DFT results

With HSE06 hybrid DFT, we obtain for In2GaAlP4 (space group Pmm2) (on the lattice of In2GaAlAs4) a calculated energy band gap of 1.4 eV. Experimentally, unstrained Al0.25Ga0.25In0.5P (alloy, F-43m) has a band gap of 2.25 eV (disordered alloy, at direct-indirect crossover composition).
With HSE06 hybrid DFT, we obtain for KAg₃ZrSe₄ (space group P4̄3m) (under uniaxial strain of +1.6% in the [110] direction, other dimensions fixed) a calculated energy band gap of 2.1 eV.
With DFT-LDA, we obtain for CH₂ClF (HCFC-31) (space group P2₁) (pressurized to 2 GPa) a calculated energy band gap of 6.0 eV.
With HSE06 hybrid DFT, we obtain for Rb₂AcLaSe₄ (space group P2/m) a calculated energy band gap of 3.2 eV.